At the optB88-vdW level, CuAlS2 in P42/m shows a ΔEf of -0.88 eV per atom.
According to TM, InPbCrF6 in P3 (remark: doubtful: it includes the strain energy of another functional's geometry) has a ΔEf of -2.43 eV per atom.
According to RPA@r2SCAN, NbRhAl₂ in P4/mmm has a ΔEf of -0.71 eV per atom.
According to r²SCAN, CuCNS in P63mc has a ΔEf of 0.10 eV per atom.